DFT results

crystal  symmetry  system  method  remark  principal ⁷³Ge hyperfine value (smallest in size) [MHz]  principal ⁷³Ge hyperfine value (middle in size) [MHz]  principal ⁷³Ge hyperfine value (largest in size) [MHz]
α-quartz germanium dioxide  -  Y replacing Ge (Y$_{Ge}$), charge 0, spin 1/2, about C1 symmetry, nucleus: Ge with 4 O at 1.73 to 1.81 Å, 1.81 Å from the atom with the most spin  HSE06 hybrid DFT  a lower, rearranged state exists; the isotropic part lacks core polarization  19.7  19.8  21.1
diamond-cubic Ge  Fd-3m  vacancy of Ge next to interstitial F, at the measured lattice, charge 0, spin 1/2, about Cs symmetry, nucleus: Ge with 4 Ge at 2.45 Å, 4.0 Å from the atom with the most spin  HSE06 hybrid DFT  sensitive to the k-mesh; rough, as it's sensitive to the k-mesh; the isotropic part lacks core polarization  -16.4  -17.0  -23.8